Simulation summary

Compound & Space group & System & Theory & Result \\
\hline
Cd4 O1 S3 & Pmn2₁ & Ag incorporated on the Cd sublattice & the study of a defect (r²SCAN, against HSE06's band edges, with one trapped carrier's self-interaction removed) & E_f(defect) at EF = (EV + EC)/2 for the most favorable chemical potentials 1.68 eV \\
B1 F5 Pd1 & P4/n & - & r²SCAN+rVV10 & modulus of rigidity 22 GPa; Young modulus 57 GPa \\
As1 Hf1 Mn1 & Pnma & - & r²SCAN+rVV10 & bulk modulus B 140 GPa \\
C2 Nb1 Ta1 (101̄4) & R3̄m & - & r²SCAN+rVV10 & surface energy σ 1.96 J/m² \\